1. SrCaRu2SiGe (space group P4mm): HSEsol calculated band gap 0.00 eV
2. MgLiSeI (space group R3m): GGA-PBEsol bulk modulus 30 GPa